rev-vdW-DF2 gives HfBr4 adsorbed on Ru(0001), with a quarter layer of O in hcp hollows (2×2) (coverage 0.99 per nm², intact) (remark: partly dissociated, with a bond stretched by over 18%; a bond of the surface opens) a d_min(Hf_ads-O_surf) of 1.93 Å.